DFT results

Q: What does r2SCAN meta-GGA give for LaPdSbO6 (P-31c)?
A: The mean atomic volume is 13.8 Å^3/atom.